Calculated properties

bare Mo(110), surface Mo atom (bonded to 10 Mo, and to S of the adsorbate; level with the adsorbate-free surface's top heavy atom; one of 2 alike) beside reacted SO2 (split into 2 × O (on Mo) and S (on Mo)), coverage 0.89 per nm² by r2SCAN+rVV10 (remark: other products may be lower) → length of the shortest molybdenum–molybdenum bond 2.65 Å, max. Mo-Mo bond distance 3.34 Å, interatomic distance of the Mo-S bond (substrate to adsorbate) 2.38 Å
a shorted capacitor of polar (Pca21) Hf0.5Zr0.5O2 (001) between RuAl(110) electrodes, 8 cation planes thick, ordered alloy, CsCl-type RuAl strained to fit the film, abrupt single-domain model, polarization counted from cubic fluorite, with 1/2 H added for each outermost cation at its top interface, polarized away from the top interface, at the interface that the polarization points away from by r2SCAN+rVV10 (remark: not checked against measurements) → film–electrode spacing, measured from the outermost cations to the first electrode plane 2.76 Å, vertical buckling in the electrode's terminating layer at the interface 0.37 Å, net charge of the nearer electrode half by Bader partitioning, normalised to interface area 5.28 e/nm², mean QTAIM charge of the outermost H atoms in the film -0.42 e, mean QTAIM charge of the outermost O atoms in the film -1.39 e, furthest extent of the film's hydrogen beyond its last cation layer towards the electrode 1.79 Å
Ag substituting for one Si atom at a depth of 2.6 Å in Si/Ti-terminated Ti5Si3(0001) by rev-vdW-DF2 → z(Ag) − z(top atoms of clean surface) -2.55 Å, Ag displacement from the ideal lattice site 0.07 Å, Ag–Ti NN distance 2.62 Å, Ag–Si NN distance 2.90 Å, Bader charge of the silver atom -1.45 e, maximum displacement of the host atoms 0.14 Å
C (Fd-3m), Mg on C's site next to a vacancy of C, net spin 0 μB at charge 0 and 1 μB at charge -1, in a metastable form at charge -1 by DD-r2SCAN (remark: may be a broken-symmetry spin state; such values missed their lab check) → Franck–Condon energy EFC in final charge state 0, from the ground-state geometry of initial charge state -1 0.17 eV, Huang–Rhys factor in charge state 0, starting from the geometry of charge state -1 2.2, ħω_eff, charge state q = 0, along the 0/-1 configuration coordinate 77 meV, Franck–Condon energy EFC in final charge state -1, from the ground-state geometry of initial charge state 0 0.17 eV, Huang–Rhys factor in charge state -1, starting from the geometry of charge state 0 2.1, ħω_eff, charge state q = -1, along the 0/-1 configuration coordinate 79 meV
amorphous Ga-Zn oxide (Ga:Zn = 2:1), O atom (bonded to 2 Ga and 1 Zn; 2.55 Å from the defect) at an O vacancy holding two H (charge 0; as two H on metals; the missing O was bonded to 2 Ga and 2 Zn; nearest metals Ga at 2.2 Å, Ga at 2.4 Å, Zn at 2.5 Å, Zn at 2.6 Å and Ga at 3.6 Å) by LAK on r2SCAN geometries (remark: such values missed their lab check; a learned potential made the glass) → nuclear quadrupole coupling constant C_Q of ¹⁷O 4.62 MHz
MgCl2 (10-14) surface, ligand transfer Cl* + Hacnac → acnac* + HCl (acnac = 4-iminopent-2-en-2-olate), which hands acnac to a top Mg atom (originally bonded to 5 Cl), in-plane supercell area: 1.56 nm2 by HSE06-D3(BJ)//r2SCAN+rVV10 (remark: r2SCAN+rVV10 missed its lab check on barriers) → E(TS) − E(adsorbed state) 1.75 eV, ΔETS (relative to the separated reactants) 0.24 eV, transition-state energy relative to the adsorbed products 0.11 eV
4H-SiC (P63mc), F on C's site next to vanadium (V, which isn't a vacancy) on Si's site, 4H polytype, charge +2, spin 1, on the hexagonal site of C and the quasi-cubic site of Si, about C1 symmetry, nucleus: C with 3 Si at 1.85 to 1.86 Å and 1 V at 2.00 Å, 2.0 Å from the atom with the most spin by PBEsol on HSE06 geometries → carbon-13 contact hyperfine coupling -11.9 MHz, ¹³C anisotropic hyperfine parameter b (A∥ = a + 2b) 0.49 MHz, net unpaired spin inside the atomic Voronoi polyhedron 0.000 electrons
ZnSe (F-43m), in tension along [110], other stresses relaxed by r²SCAN → d(Zn–Se) of the most stretched bond at tensile strain ε = 0% 2.454 Å, d(Zn–Se) of the most stretched bond at tensile strain ε = 1% 2.461 Å, d(Zn–Se) of the most stretched bond at tensile strain ε = 2.5% 2.470 Å, d(Zn–Se) of the most stretched bond at tensile strain ε = 5% 2.490 Å, d(Zn–Se) of the most stretched bond at tensile strain ε = 7.5% 2.511 Å, d(Zn–Se) of the most stretched bond at tensile strain ε = 10% 2.534 Å